At the PET-OMat-S+D3(BJ) (machine-learned potential) level, Cs2Y2Cd2TeSe5 [No. 38] shows an isotropic aggregate VS of 1.274 km/s and a θD from the mean sound velocity of 133.7 K. According to PET-OMat-S (machine-learned potential), FeNi3O4 [No. 221] (remark: not the ground state) has an isotropic aggregate VS of 3.447 km/s and a θD from the mean sound velocity of 538.4 K. At the SevenNet-0 (machine-learned potential) level, SiGe3N4O2 [No. 1] shows an isotropic aggregate VS of 3.852 km/s and a θD from the mean sound velocity of 529.5 K. At the PET-OMat-S (machine-learned potential) level, Th3Co3SnPb2 [No. 38] shows an isotropic aggregate VS of 1.879 km/s and a θD from the mean sound velocity of 223.6 K. At the MACE-MPA-0 (machine-learned potential) level, Li4ZrTiO6 [No. 5] shows an isotropic aggregate VS of 4.373 km/s and a θD from the mean sound velocity of 677.0 K. At the r²SCAN level, ordered LiBr0.75Cl0.25 [No. 221] shows an isotropic aggregate VS of 2.513 km/s and a θD from the mean sound velocity of 306.2 K. At the PET-OMAD-S (machine-learned potential) level, AlGaPAs [No. 6] shows an isotropic aggregate VS of 3.192 km/s and a θD from the mean sound velocity of 380.2 K. At the PBE+D3 level, GaAl3As2Sb2 [Pm] shows an isotropic aggregate VS of 2.861 km/s and a θD from the mean sound velocity of 317.5 K. According to PET-OMat-S (machine-learned potential), ordered ScAs0.25P0.75 [No. 221] has an isotropic aggregate VS of 3.916 km/s and a θD from the mean sound velocity of 482.3 K. According to SevenNet-0 (machine-learned potential), Sr5CaSnGeO2 [No. 38] has an isotropic aggregate VS of 2.252 km/s and a θD from the mean sound velocity of 251.3 K. At the CHGNet 0.3.0 (machine-learned potential) level, ordered GaSb0.75As0.25 [No. 215] shows an isotropic aggregate VS of 1.122 km/s and a θD from the mean sound velocity of 124.3 K. At the PET-OMat-S (machine-learned potential) level, Ir3Pd [No. 221] shows an isotropic aggregate VS of 2.552 km/s and a θD from the mean sound velocity of 347.0 K.